Relaxed structures from a DFT study of P on Te's site next to interstitial H in CdTe (F-43m)

They can include metastable forms, forms that only their symmetry keeps from distorting, and reference structures, such as a clean host or a free molecule. Many lattices were held, and may come from another functional. Learned potentials proposed many of the starting structures, and made any amorphous part.

A supercell with the defect (108 Cd, 1 H, 1 P and 107 Te atoms), relaxed in r2SCAN:
217
Lattice="0 0 19.6721 0 19.6724 0 -19.6724 0 0" pbc="T T T"
Cd -16.355 3.316 0.005
Cd -9.827 3.279 0.002
Cd -3.31 3.293 0.048
Cd -6.558 6.558 0.001
Cd -16.392 9.845 0.001
Cd -9.833 9.842 0.001
Cd -3.274 9.849 0.008
Cd -13.115 13.116 0.001
Cd -6.55 13.124 0.006
Cd -16.38 16.365 0.048
Cd -9.825 16.399 0.008
Cd -3.178 16.493 0.152
H -1.005 18.66 1.009
Te -11.469 1.638 1.64
Te -8.182 4.906 1.645
Te -1.637 4.936 1.637
Te -18.033 8.203 1.639
Te -11.47 8.203 1.645
Te -4.919 8.201 1.637
Te -14.765 11.49 1.644
Te -8.195 11.478 1.639
Te -1.641 11.493 1.641
Te -11.472 14.754 1.637
Te -4.914 14.758 1.636
Te -14.735 18.034 1.637
Te -8.18 18.03 1.641
Te -4.884 1.596 1.666
Te -17.992 1.679 1.686
Te -14.732 4.939 1.65
Te -18.075 14.789 1.666
P -1.832 17.838 1.834
Cd -0.153 16.492 3.18
Cd -3.177 19.521 3.178
Cd -13.108 3.271 3.282
Cd -6.535 3.253 3.274
Cd -0.049 3.293 3.308
Cd -9.829 6.549 3.275
Cd -16.401 6.565 3.281
Cd -3.286 6.568 3.285
Cd -13.123 9.844 3.275
Cd -6.562 9.837 3.28
Cd -0.008 9.848 3.272
Cd -16.419 13.138 3.273
Cd -9.837 13.112 3.281
Cd -3.293 13.126 3.292
Cd -13.105 16.387 3.286
Cd -6.547 16.381 3.292
Cd -16.38 19.623 3.307
Cd -9.825 19.664 3.273
Te -14.758 1.636 4.917
Te -8.194 1.636 4.917
Te -1.664 1.597 4.884
Te -18.034 4.914 4.917
Te -11.474 4.916 4.919
Te -4.915 4.913 4.916
Te -14.755 8.199 4.918
Te -8.198 8.193 4.919
Te -1.637 8.201 4.919
Te -18.035 11.478 4.916
Te -11.479 11.475 4.919
Te -4.923 11.47 4.924
Te -8.203 14.749 4.924
Te -14.759 14.757 4.916
Te -1.637 14.757 4.916
Te -18.075 18.005 4.884
Te -11.472 18.035 4.919
Te -4.913 18.036 4.913
Cd -19.669 0.002 6.535
Cd -3.274 3.253 6.534
Cd -0.006 13.123 6.55
Cd -16.419 16.399 6.535
Cd -3.293 16.381 6.547
Cd -6.549 19.665 6.549
Cd -13.115 -0.002 6.558
Cd -16.398 3.275 6.561
Cd -9.833 3.274 6.555
Cd -13.115 6.558 6.554
Cd -6.556 6.553 6.555
Cd -0.002 6.558 6.557
Cd -16.398 9.84 6.554
Cd -9.839 9.835 6.557
Cd -3.28 9.836 6.561
Cd -13.121 13.118 6.555
Cd -6.562 13.111 6.562
Cd -9.837 16.392 6.561
Te -18.037 1.634 8.193
Te -11.476 1.638 8.196
Te -4.916 1.636 8.194
Te -14.755 4.917 8.194
Te -8.197 4.916 8.197
Te -1.644 4.907 8.183
Te -18.034 8.197 8.196
Te -11.478 8.195 8.198
Te -4.919 8.193 8.198
Te -14.757 11.476 8.197
Te -8.201 11.471 8.202
Te -1.639 11.478 8.195
Te -4.923 14.749 8.204
Te -18.035 14.756 8.195
Te -11.479 14.753 8.198
Te -14.765 18.028 8.183
Te -8.194 18.033 8.195
Te -1.64 18.031 8.181
Cd -9.832 -0.002 9.831
Cd -13.114 3.28 9.833
Cd -6.555 3.275 9.831
Cd -0.003 3.28 9.828
Cd -3.276 6.549 9.829
Cd -16.393 6.558 9.833
Cd -9.836 6.557 9.835
Cd -13.117 9.838 9.835
Cd -6.557 9.834 9.838
Cd -0.001 9.841 9.832
Cd -16.398 13.118 9.832
Cd -9.839 13.116 9.838
Cd -3.28 13.112 9.837
Cd -13.123 16.397 9.829
Cd -6.562 16.392 9.837
Cd -0.008 16.4 9.825
Cd -16.392 19.67 9.828
Cd -3.273 19.664 9.824
Te -14.755 1.638 11.472
Te -8.196 1.638 11.475
Te -1.64 1.638 11.47
Te -18.034 4.917 11.472
Te -11.475 4.917 11.475
Te -4.919 4.916 11.473
Te -14.755 8.197 11.475
Te -8.197 8.195 11.477
Te -1.644 8.202 11.469
Te -18.033 11.476 11.476
Te -11.477 11.474 11.477
Te -4.918 11.475 11.48
Te -14.755 14.754 11.473
Te -8.198 14.753 11.479
Te -1.636 14.754 11.472
Te -18.033 18.033 11.47
Te -11.469 18.027 11.469
Te -4.919 18.035 11.472
Cd -19.664 0.008 13.102
Cd -13.098 0.006 13.098
Cd -16.39 3.282 13.11
Cd -9.833 3.279 13.113
Cd -3.283 3.271 13.107
Cd -19.666 6.573 13.099
Cd -13.113 6.56 13.112
Cd -6.554 6.558 13.114
Cd -16.393 9.84 13.114
Cd -9.836 9.837 13.115
Cd -3.275 9.843 13.122
Cd -13.115 13.118 13.113
Cd -6.556 13.117 13.119
Cd -0.001 13.115 13.115
Cd -16.4 16.39 13.107
Cd -9.83 16.397 13.122
Cd -3.286 16.387 13.104
Cd -6.559 19.67 13.114
Te -1.651 4.939 14.732
Te -14.732 18.022 14.732
Te -1.637 18.035 14.736
Te -18.031 1.641 14.757
Te -11.47 1.638 14.755
Te -4.917 1.637 14.757
Te -14.753 4.919 14.753
Te -8.193 4.917 14.754
Te -18.033 8.201 14.755
Te -11.475 8.197 14.755
Te -4.918 8.199 14.755
Te -14.755 11.479 14.754
Te -8.197 11.476 14.756
Te -1.644 11.49 14.765
Te -18.035 14.756 14.758
Te -11.474 14.754 14.755
Te -4.915 14.756 14.758
Te -8.182 18.027 14.764
Cd -13.11 3.281 16.389
Cd -6.562 3.274 16.397
Cd -0.006 3.317 16.355
Cd -16.391 6.563 16.39
Cd -9.833 6.558 16.391
Cd -3.283 6.565 16.4
Cd -13.115 9.84 16.392
Cd -6.555 9.84 16.397
Cd -0.003 9.845 16.392
Cd -16.398 13.112 16.397
Cd -9.833 13.118 16.396
Cd -3.274 13.138 16.418
Cd -13.108 16.39 16.399
Cd -6.535 16.398 16.417
Cd -0.049 16.365 16.379
Cd -3.31 19.623 16.378
Cd -16.355 19.667 16.355
Cd -9.828 19.669 16.391
Te -14.756 1.641 18.03
Te -8.192 1.633 18.038
Te -1.688 1.68 17.991
Te -18.031 4.915 18.031
Te -11.47 4.916 18.033
Te -4.917 4.914 18.034
Te -14.755 8.201 18.033
Te -8.196 8.197 18.033
Te -1.64 8.203 18.033
Te -18.038 11.48 18.037
Te -11.476 11.477 18.033
Te -4.917 11.478 18.035
Te -14.758 14.756 18.034
Te -8.195 14.755 18.035
Te -17.992 17.985 17.991
Te -11.469 18.032 18.033
Te -1.665 14.788 18.074
Te -4.884 18.004 18.075
Cd -19.32 0.354 19.317
Cd -13.102 0.007 19.664
Cd -6.535 0.001 19.67
Cd -19.665 6.57 19.663
Cd -13.099 6.573 19.665
Cd -19.67 13.138 19.669
